| crystal | symmetry | system | method | remark | result | observed |
|---|---|---|---|---|---|---|
| AsIn3O4 | P63 | - | DD-PBE0+SOC | - | calculated minimum vertical band gap 1.810 eV | - |
| Ta-Ag-Cu compound TaAg2Cu3 | P4mm | - | DFT (r2SCAN) | - | electronic density of states near the Fermi level (within about 0.2 eV) 0.479 states/eV per atom | - |
| laitakarite (Bi4Se3) | - | biaxial ε∥ = +1%, (0001) plane | SevenNet-0+D3(BJ) (machine-learned potential) | - | min. optical phonon freq. at Γ (imag. as negative) 31.75 cm-1 | - |
| Ba2O6SrTe | R-3 | - | DFT (LDA) | - | heat of formation -2.71 eV/atom | - |
| CNNbTi | R3m | external pressure of 7.5 GPa | DFT-PBEsol | without LO-TO splitting | highest-frequency Γ mode without LO–TO splitting 689 cm-1 | - |
| BeHg3Te4 (beryllium mercury telluride) | P-4m2 | - | DFT-PBEsol | - | arithmetic mean of the Voigt and Reuss shear moduli 16.95 GPa; Hill-averaged Young's modulus 45.25 GPa; elastic modulus C11 69.88 GPa; elastic modulus C12 26.84 GPa; elastic modulus C13 38.86 GPa; elastic modulus C33 62.19 GPa | - |
| Ca3SnTe4 (calcium tin telluride) | Pm-3m | - | DFT-PBEsol | - | heat of formation -1.29 eV/atom | - |
| GaAlO3 (gallium aluminum oxide) | R3c | - | PET-OMAD-S (machine-learned potential) | without LO-TO splitting | highest-frequency Γ mode without LO–TO splitting 691 cm-1 | - |
| Sr-Mg-Al compound SrMgAl2 | R3m | - | DFT-PBEsol | - | elastic modulus C13 22.64 GPa; elastic modulus C33 34.74 GPa; elastic modulus C44 23.94 GPa; directionally averaged bare plasma frequency 4.335 eV; bare in-plane plasma frequency ωp,ab 4.390 eV; direction-averaged ρλ 14.15 10⁻¹⁶ Ω m² | - |
| YScIn2N4 | Pmm2 | -2% uniaxial strain along [001] | DFT (r2SCAN) | - | unit cell dimension a 3.339 Å; b lattice parameter 4.757 Å; lattice parameter c 6.418 Å; crystallographic density Dx 6.832 g/cc; average distance from each atom to its closest neighbor 2.293 Å; shortest N–neighbor distance in the first coordination shell 2.273 Å | - |
| Hf-Ru-Pd compound Hf2RuPd | Fm-3m | - | DFT-PBEsol | - | min. optical phonon freq. at Γ (imag. as negative) 115.4 cm-1; electron mean free path at 300 K 3.985 nm | - |
| cubic AsB | F-43m | shear strain of +5.4% between the [110] and [001] directions | M05-2X | - | calculated minimum vertical band gap 5.520 eV | unstrained AsB (F-43m): smallest direct gap = 4.12 eV (298 K, ellipsometry) |